{"compound": "Tm₂O₂S(0001)/AlF₃(0001) interface", "method": "r2SCAN+rVV10 with HSE06 band edges", "remark": "4f levels left out", "valence band step from AlF₃ to Tm₂O₂S [eV]": 7.23, "conduction band step from AlF₃ to Tm₂O₂S [eV]": 0.613}
{"compound": "Rb₂CaH₄(001)/Si(100) interface", "method": "r2SCAN+rVV10 with HSE06 band edges", "valence band step from Si to Rb₂CaH₄ [eV]": -1.57, "conduction band step from Si to Rb₂CaH₄ [eV]": 1.74}
{"compound": "R-3m TlErS2(0001) on Pm-3m SrTiO3(100)", "method": "r2SCAN+rVV10 with HSE06 band edges", "remark": "4f levels left out", "valence band step from SrTiO₃ to TlErS₂ [eV]": 3.35, "conduction band step from SrTiO₃ to TlErS₂ [eV]": 1.83}
{"compound": "Ca₂SiO₄(010)/ZnO(112̄0) interface, coincidence cell 2", "method": "r2SCAN+rVV10 with HSE06 band edges", "valence band step from ZnO to Ca₂SiO₄ [eV]": -0.194, "conduction band step from ZnO to Ca₂SiO₄ [eV]": 3.21}
{"compound": "Fm-3m Rb2O(111) on P63/mmc MoS2(0001)", "method": "r2SCAN+rVV10 with HSE06 band edges", "valence band step from MoS₂ to Rb₂O [eV]": 0.432, "conduction band step from MoS₂ to Rb₂O [eV]": 1.73}
{"compound": "TiPtGe(110)/cubic LaAlO₃(110) interface", "method": "r2SCAN+rVV10 with HSE06 band edges", "valence band step from LaAlO₃ to TiPtGe [eV]": 3.28, "conduction band step from LaAlO₃ to TiPtGe [eV]": -0.0867}
{"compound": "RbTbSe₂(0001)/Bi₂Te₂S(0001) interface", "method": "r2SCAN+rVV10 with HSE06 band edges", "remark": "4f levels left out", "valence band step from Bi₂Te₂S to RbTbSe₂ [eV]": 1.12, "conduction band step from Bi₂Te₂S to RbTbSe₂ [eV]": 3.42}
{"compound": "AgLaOS(001)/ZnGa₂Te₄(001) interface, coincidence cell 2", "method": "r2SCAN+rVV10 with HSE06 band edges", "valence band step from ZnGa₂Te₄ to AgLaOS [eV]": -0.604, "conduction band step from ZnGa₂Te₄ to AgLaOS [eV]": 0.250}
{"compound": "BaGeO₃(001)/CsF(100) interface", "method": "r2SCAN+rVV10 with HSE06 band edges", "valence band step from CsF to BaGeO₃ [eV]": 1.17, "conduction band step from CsF to BaGeO₃ [eV]": -0.667}
{"compound": "HfSe₃(101̄)/Cs₂SnCl₆(110) interface, coincidence cell 2", "method": "r2SCAN+rVV10 with HSE06 band edges", "valence band step from Cs₂SnCl₆ to HfSe₃ [eV]": 3.50, "conduction band step from Cs₂SnCl₆ to HfSe₃ [eV]": 0.404}
{"compound": "ZnSe(110)/Rb₂PtC₂(101̄0) interface", "method": "r2SCAN+rVV10 with HSE06 band edges", "valence band step from Rb₂PtC₂ to ZnSe [eV]": -2.60, "conduction band step from Rb₂PtC₂ to ZnSe [eV]": -1.75}
{"compound": "RbHoO₂(101̄4)/K₂O(111) interface, coincidence cell 2", "method": "r2SCAN+rVV10 with HSE06 band edges", "remark": "4f levels left out", "valence band step from K₂O to RbHoO₂ [eV]": -1.48, "conduction band step from K₂O to RbHoO₂ [eV]": 0.365}